First-principles data

compound & space group & theory & result \\
\hline
monoclinic NiMn$_3$(PO$_4$)$_4$ & Pm, no. 6 & r2SCAN+U & magnetisation 0.57 T; spin polarisation at Fermi level 100 % \\
TiVFe2 & Fm-3m & r²SCAN & volume 13.1 Å³ per atom \\
hexagonal CeNiZn & P$\bar{6}$2m, no. 189 & r²SCAN & mean Bader basin volume (Ce) 20.3 Å³; mean Bader basin volume (Ni) 17.2 Å³; mean Bader basin volume (Zn) 16.5 Å³ \\
tetragonal HfTiRuRh & P4mm, no. 99 & r²SCAN & wavelength (dip in reflectance) 630 nm; reflectance (dip in reflectance) 46 % \\
cubic NbMnFeSn & F$\bar{4}$3m, no. 216 & r²SCAN & permittivity at 633 nm (ε1) 1.8; permittivity at 633 nm (ε2) 19 \\
monoclinic WMo$_2$Al$_8$ & C2/m, no. 12 & r²SCAN & elastic constant (C44) 135 GPa; elastic constant (C55) 122 GPa; elastic constant (C66) 139 GPa; elastic constant (C15) 7.7 GPa; elastic constant (C25) -18.4 GPa; elastic constant (C35) -9.9 GPa \\
K2AgP4O12 & Cc & r²SCAN & magnetisation 0.042 T \\
cubic BaNi$_3$P$_3$ & Pm$\bar{3}$n, no. 223 & r²SCAN & energy of formation -0.72 eV per atom \\